## low-cristobalite SiO₂(101) (single-silanol coverage: 4.9 nm⁻²), band of the O-H stretch of weakly hydrogen-bonded OH bonded to Si (one mode per cell) at the reacting site before the step La-O-H* + Hf(NMe2)4 → La-O-Hf(NMe2)3* + HNMe2 (earlier: LaCp3 binds at O-H and loses Cp as CpH, then H2O replaces the grafted group's Cp with OH, releasing CpH (twice)), 1.6 nm² supercell
rev-vdW-DF2 results
remark: such values missed their lab check in r2SCAN+rVV10; other bonds also changed, which the equation doesn't show
harmonic vibrational frequency: 3629 1/cm

## a-TiO₂, one triplet O2 molecule, energetically preferred site in one glass model, centered 1.99 Å from the nearest atom of the unperturbed network, closest approach O–O at 2.39 Å
r²SCAN+rVV10 results
remark: not checked against measurements; a learned potential made the glass; the search can miss sites where the gas takes an electron or reacts
E_sol (vs. free gas, < 0 if bound): 0.81 eV
vibrational zero-point contribution to the solution energy E_sol: 0.06 eV